r2SCAN+SOC run on cubic Pd2NiSn (Fm-3m, #225) finished: density of states within about 0.2 eV of the Fermi level = 0.571 states/eV per atom
PBEsol run on tetragonal Na2UO4 (I4/mmm, #139) (remark: without LO-TO splitting) finished: highest zone-center phonon = 729 cm-1
HISS run on monoclinic Ru5Ge (P2/m, #10), -1% uniaxial strain along [010] finished: density of states within about 0.2 eV of the Fermi level = 0.673 states/eV per atom, energy relative to the unstrained cell = 1.291 meV/atom, uniaxial stress, positive in tension = -2.815 GPa
PBEsol run on tetragonal PtAg3 (P4/mmm, #123) finished: volume = 16.1 Å³/atom
r2SCAN run on tetragonal ZnTa2S6 (P42/mnm, #136) finished: volume = 20.4 Å³/atom
r2SCAN run on CaZnAl (C2/m) finished: electron-phonon coupling constant λ = 0.394, electrons' mean free path at 300 K = 8.012 nm
r2SCAN run on monoclinic Na2Pb2S3 (C2/m, #12), -0.75% uniaxial strain along [001] finished: lowest optical phonon at the zone centre (negative if imaginary) = 26.79 cm⁻¹, mean electronic relative permittivity = 5.926, long-wavelength refractive index (mean over directions) = 2.434
GFN1-xTB (tight binding) run on r-BN (R3m), +1% uniaxial strain along [11-20] finished: energy relative to the unstrained cell = 2.180 meV/atom, uniaxial stress, positive in tension = 7.521 GPa
HSE06 run on tetragonal Ru4Al3Ge (P4/mmm, #123) finished: formation energy = -0.75 eV/atom
PBEsol run on tetragonal MgCo (P4/mmm, #123) finished: lowest optical phonon at the zone centre (negative if imaginary) = 256.9 cm⁻¹
HSE06 run on rhombohedral V4Nb (R-3m, #166), at 12 GPa finished: density of states within about 0.2 eV of the Fermi level = 1.145 states/eV per atom
HSE06 run on gupeiite (Fe3Si) (remark: doubtful: the run may have ended in a false, metastable or unconverged electronic or spin state) finished: magnetic moment = 2.10 μB/atom [lab value: saturation moment per atom = 1.2 μB (DO3, extrapolated to 0 K)]